{"compound": "BCa3N3", "space_group": "P4/mmm, tetragonal", "system": "(001)-plane biaxial strain: -3.6%", "method": "GGA-PBE", "remark": "without LO-TO splitting", "highest zone-center phonon [cm⁻¹]": 1698}